Task: estimate the EAM (force field) result for Co2Ni3Cu2 (Cm).
Answer: K0 162 GPa

Q: What does DFT (PBEsol) give for Sn4S7O (R3m)?
A: The K0 is 47 GPa.

Task: estimate the DFT (PBEsol) result for Ba5Sr3Ca2Zn2 (Imm2).
Answer: K0 14 GPa

Q: What does DFT (r2SCAN) give for Y2RuFe3 (P6_3/mmc, no. 194) (remark: doubtful)?
A: The K0 is 110 GPa.

Q: What does EAM (force field) give for Co12Cu3Pd (P-6m2, no. 187)?
A: The K0 is 167 GPa.

Task: estimate the hybrid DFT (HSE06) result for FeRu2B3 (R32, no. 155).
Answer: K0 333 GPa

Task: estimate the PET-MAD-S 1.6 (machine-learned potential) result for Y2RhSi2 (P4/mbm, no. 127).
Answer: K0 113 GPa

Q: What does DFT (PBEsol) give for Sr2Ag3GaAl4 (P-4m2, no. 115)?
A: The K0 is 66 GPa.